First-principles data

pristine W(110) after an uptake of 7.1 H atoms nm⁻², recoil ejection of WH from the surface, WH with its shared ligands kicked outward normal to the surface, its W bonded to 10 surface W and 2 surface H atoms, its H atoms making 2 bonds to surface W, W 1.07 Å under the uppermost atom, 0.85 nm², 0 K, one run at 11.43 eV recoil by r2SCAN molecular dynamics => exit angle relative to the surface normal as the tungsten breaks free 18 °, surface-parallel component of the W kinetic energy at escape 0.08 eV, kinetic energy in the slab upon escape of the tungsten atom 0.49 eV, largest substrate-atom displacement u_max at the instant the emitted W gets clear 0.36 angstrom
OH-covered a-HfO₂ (6.7 per nm²), recoil ejection of Hf(OH) from the surface, Hf(OH) launched as a whole with 21.96 eV along the outward normal, its Hf having 5 bonds to surface O and lying 3.64 Å below the outermost atom, 1.19 nm² surface cell, T = 0 K, single trajectory by r2SCAN molecular dynamics (remark: may be off, as the trajectory didn't conserve energy well; a learned potential made the glass) => θ of ejected HfO(OH)₃ (from the normal, on clearing the surface) 12 °, in-plane translational energy of HfO(OH)₃ on leaving the surface 0.15 eV, rotational and vibrational kinetic energy of HfO(OH)₃ on leaving the surface 2.55 eV, lattice kinetic energy as the departing HfO(OH)₃ clears the slab 1.99 eV, largest displacement of any substrate atom when the HfO(OH)₃ fragment breaks free of the surface 1.30 angstrom